Compound & Space group & Case & Functional & Remark & Result \\
\hline
Mo & Im-3m & cleavage through a sheet of Fe on Mo sites in the (100) plane, 2.52 Fe per nm² or 1 per 4 primitive cells of the plane, neutral cell, cut between atomic planes 1.58 Å apart & r2SCAN+rVV10 on r2SCAN geometries & not checked against measurements; not fully relaxed; r2SCAN probably overstates the clean faces' magnetism & relaxed work of separation (both faces together) 7.09 J/m² \\
silica & P3$_1$21 & decohesion between adjacent (11-20) planes, α-quartz structure, a corrugated cut whose sides interlock by 1.41 Å, with O outermost on both sides & DFT (r2SCAN) & not checked against measurements; may depend on the slab's thickness; the slab may have begun to change phase, so it may depend on the thickness; the clean faces are a reconstruction, which may need heat to form & relaxed work of separation (both faces together, in the 1×1 cell) 3.03 J/m² \\
Fe & Im-3m & cleavage through a sheet of Al on Fe sites in the (100) plane, 3.22 Al per nm² or 1 per 4 primitive cells of the plane, neutral cell, cut between atomic planes 1.39 Å apart & RPBE on rescaled PBEsol geometries & not checked against measurements & relaxed work of separation (both faces together) 4.08 J/m² \\
CuZn & Pm-3m & decohesion between adjacent (110) planes, cut between atomic planes 2.06 Å apart, with Cu and Zn outermost on both sides & PBEsol on rescaled r2SCAN geometries & not checked against measurements & relaxed work of separation (both faces together, in the 1×1 cell) 2.76 J/m²; rigid work of separation (both faces together, unrelaxed) 2.82 J/m²; peak traction (in rigid separation, estimated at r2SCAN's peak opening) 19.8 GPa \\
platinum silicide & Pnma & decohesion between adjacent (101) planes, MnP-type structure, axes b < a < c, cut between atomic planes 0.78 Å apart, with Si outermost on both sides & r2SCAN+rVV10 on r2SCAN geometries & not checked against measurements; in r2SCAN the structure is unstable, or nearly so, even before it's strained & relaxed work of separation (both faces together, in the 1×1 cell) 3.33 J/m²; rigid work of separation (both faces together, unrelaxed) 3.83 J/m²; peak traction (in rigid separation, estimated at r2SCAN's peak opening) 29.1 GPa \\
barium stannate & Pm-3m & decohesion between adjacent (100) planes, cubic perovskite structure, cut between atomic planes 2.07 Å apart, with Ba and O outermost on one side and Sn and O on the other & r2SCAN+rVV10 on r2SCAN geometries & not checked against measurements; may depend on the slab's thickness & relaxed work of separation (both faces together, in the 1×1 cell) 2.81 J/m²; rigid work of separation (both faces together, unrelaxed) 2.92 J/m² \\
bismuth selenide & R-3m & decohesion between adjacent (0001) planes, tetradymite structure, cut between atomic planes 2.80 Å apart, with Se outermost on both sides & optB88-vdW on rescaled r2SCAN+rVV10 geometries & not checked against measurements & relaxed work of separation (both faces together, in the 1×1 cell) 0.319 J/m²; rigid work of separation (both faces together, unrelaxed) 0.319 J/m²; peak traction (in rigid separation, estimated at r2SCAN+rVV10's peak opening) 1.33 GPa \\
beryllium selenide & F-43m & decohesion between adjacent (100) planes, cut between atomic planes 1.29 Å apart, with Se outermost on one side and Be on the other & PBEsol on rescaled r2SCAN geometries & not checked against measurements; may depend on the slab's thickness & relaxed work of separation (both faces together, in the 1×1 cell) 5.01 J/m²; rigid work of separation (both faces together, unrelaxed) 5.08 J/m² \\
zirconia & P4$_2$/nmc & decohesion between adjacent (100) planes, tetragonal structure, cut between atomic planes 1.80 Å apart, with Zr and O outermost on both sides & DFT (r2SCAN) & not checked against measurements; may depend on the slab's thickness & relaxed work of separation (both faces together, in the 1×1 cell) 2.85 J/m² \\
beryllium telluride & F-43m & decohesion between adjacent (111) planes, with a stepped cut in a cell of 8.01 × 8.01 Å at 60° & PBEsol on rescaled r2SCAN geometries & not checked against measurements; may depend on the slab's thickness & relaxed work of separation (both faces together, for the lowest structure found in r2SCAN) 1.343 J/m² \\
alumina & R-3c & decohesion between adjacent (01-11) planes, corundum-type structure, a corrugated cut whose sides interlock by 0.44 Å, with O outermost on both sides & r2SCAN+rVV10 on r2SCAN geometries & not checked against measurements; may depend on the slab's thickness & relaxed work of separation (both faces together, in the 1×1 cell) 5.09 J/m² \\
magnesium oxide & Fm-3m & decohesion between adjacent (111) planes, with a stepped cut in a cell of 5.93 × 5.93 Å at 60° & r2SCAN+rVV10 on r2SCAN geometries & not checked against measurements; may depend on the slab's thickness & relaxed work of separation (both faces together, for the lowest structure found in r2SCAN) 5.59 J/m² \\